PBE+D4 run on CIn₂Te (R3m, no. 160), (112̄0) surface plane, 4.0 Å thick layer finished: ionization energy = 5.00 eV
r²SCAN run on GdFeO3-type BaS₃Zr, (100) surface plane, 14.2 Å thick layer finished: ionization energy = 6.14 eV
PBE+D3(BJ) run on Bi₅SbSeTe₈, neutral Se on the Te site (site 3 of 8) in a sheet, 30-atom supercell finished: ionization energy = 5.27 eV
HSE06@PBE run on Bi₆S₁₁Sb₂Se, two-dimensional crystal (remark: doubtful: the k-points may have missed a band edge, or a crossing of bands) finished: ionization energy = 6.47 eV
PBEsol run on CsRbCl2 (P-3m1), (10-10) surface, 4.0 Å film finished: ionization energy = 6.03 eV
WC run on beta-AlGaO₃, (100) surface plane, 5.9 Å thick layer finished: ionization energy = 7.03 eV
PBEsol run on HfO₂, (001) thin film, ca. 10 Å thick, outermost oxygen exchanged for selenium finished: ionization energy = 6.60 eV
PBE run on STe₂Y₂, two-dimensional crystal finished: ionization energy = 5.69 eV
HSE06@PBE run on InAlO3 (R3m), (11-20) surface, 6.5 Å film finished: ionization energy = 7.73 eV
PBE run on Si2N2O (Cmc21), (010) surface, 11.0 Å film finished: ionization energy = 6.57 eV
PBE run on SrPbF4 (R-3m), (11-20) surface, 6.2 Å film finished: ionization energy = 5.64 eV
PBEsol run on CdGeAs2, (110) film, about 8 Å thick (on the ordered crystal's own axes), with P for the outermost As finished: ionization energy = 5.13 eV